| crystal | symmetry | functional | result |
|---|---|---|---|
| Au4Ag5In3 | P3m1 | PET-OMat-S (machine-learned potential) | volume per atom 19.0 Å3/atom |
| YSi₂TaO₈ | I4̄m2, #119 | DFT-PBE | elastic-constant Debye temperature TD 610.8 K |